SnMgF4 (space group P-1) was studied in the Bethe-Salpeter equation (on r²SCAN's bands), where its binding energy of the lowest singlet exciton by the Bethe-Salpeter equation equals 1.163 eV, its height of the first bright exciton above the lowest singlet equals 0.000 meV, its total oscillator strength of the first bright exciton equals 5.42 per nm³, its best-polarised oscillator strength of the first bright exciton equals 16.3 per nm³ and its height of the lowest singlet exciton above the lowest triplet equals 838.1 meV.